formula, symmetry, theory, result
Al₄PdPtY₂, Amm2, r²SCAN, palladium electric field gradient (Vzz) 4.13 ×10²¹ V/m²; η of the EFG at Pd 0.24; absolute value of the nuclear quadrupole coupling constant of palladium 65.9 MHz; max. NQR freq. (Pd) 19.5 MHz
O₉Ra₂SrTi₃, Cmm2, r²SCAN, "effective mass of holes in the a direction 1.1 m_0; m*h,b 1.2 m_0"